Calculated properties

gaseous BrO2⁺, singlet, cation of: bromine dioxide
functional: ωB97X-D3(BJ)
stockholder (Hirshfeld) charge on Br: 0.99 e
Hirshfeld partial charge on each oxygen atom: 0.01 e

gaseous BrF3, name: bromine trifluoride
functional: ωB97X-D3(BJ)
stockholder (Hirshfeld) charge on Br: 0.57 e
least positive Hirshfeld partial charge among the fluorine atoms: -0.24 e
maximum Hirshfeld partial charge among the F atoms: -0.09 e